DFT results

When the reaction Si2Cl6(g) → SiCl3* + SiCl3* (dissociative adsorption) at the two atoms of one dimer (bare Si and bare Si) on otherwise H-covered Si(001)-2×1 (2.36 nm² cell) is calculated with r2SCAN+rVV10 (remark: not checked against measurements), the adsorption energy before reaction (negative if bound) is -0.51 eV and the reaction energy (from the separated reactants to the product) is -3.00 eV. We ran HSE06-D3(BJ)//r2SCAN+rVV10 on the etch step (*O)SiF3 + HF(g) → *OH + SiF4(g) (HF breaking the last Si-O back bond, with a neighbouring group of the surface as the proton's relay; once the site has reacted with 2 HF) on SiO2 (amorphous, free surface OH: 1.4 nm⁻²) (scission of the 1.59 Å bond at the Si with starting bonds Si-F 1.56, 1.57, 1.58 Å and Si-O 1.59 Å, in-plane cell area 1.45 nm²) (remark: not checked against measurements; one patch of a glass that a learned potential made; one site of one small amorphous model; the surface is metastable, as it has a lower form) and found that its adsorption energy before reaction (negative if bound) is -0.43 eV, its reaction energy (from the separated reactants to the separated products) is 0.08 eV, its reaction energy (from the separated reactants to the separated products, at the best site found) is -0.03 eV, its reaction energy (from the separated reactants to the adsorbed products, before desorption) is -0.21 eV and its desorption energy of the gaseous product is 0.29 eV.